First-principles data

At the r2SCAN+rVV10 level, HfO2:Cr (Pca2₁, 12.5% cation-site substitution, 3.12% of O sites vacant for charge balance) (zero stress, single Hf28Cr4O62 SQS, single domain, axis 1 ∥ long axis, axis 3 ∥ P (fluorite reference)) (remark: not checked against measurements) shows a piezoelectric stress constant e33 of -1.14 C/m², a piezoelectric stress constant e31 of -1.19 C/m², a piezoelectric stress constant e32 of -1.22 C/m², a piezoelectric stress constant e15 of -0.18 C/m² and a piezoelectric stress constant e24 of 0.48 C/m².
According to r²SCAN, Ti-doped polar orthorhombic ZrO2 (Pca2₁) with Ti on 12.5% of cation sites ((111)-oriented film, ε = -2% (biaxial), one Zr28Ti4O64 special quasirandom structure, monodomain, x1 along the long cell axis, x3 along P referenced to fluorite) (remark: not checked against measurements) has a piezoelectric stress constant e33 of -2.49 C/m², a piezoelectric stress constant e31 of -3.03 C/m², a piezoelectric stress constant e32 of -2.82 C/m², a piezoelectric stress constant e15 of -0.47 C/m² and a piezoelectric stress constant e24 of 0.86 C/m².